First-principles data

## amorphous InGaZnO4, Zn atom (neighbours O at 1.91, 1.93, 2.09, 2.14 and 2.35 Å; nearest metal In at 2.96 Å; 2.59 Å from the defect) at interstitial H (charge +1; as a hydroxyl; nearest metals Zn at 2.4 Å, Zn at 2.5 Å, Zn at 2.6 Å, In at 2.7 Å and Zn at 2.9 Å)
r2SCAN results
remark: not checked against measurements; a learned potential made the glass; includes a lasting rearrangement of the glass; without the cell's charged background, about 0.2 eV higher per unit of positive charge; with the core hole its sign may differ
Zn 1s BE shift (initial state only) vs. mean Zn BE of the defect-free film: -0.31 eV
initial-state contribution to the Zn 1s binding energy shift, referenced to the same atom with no defect present: -0.33 eV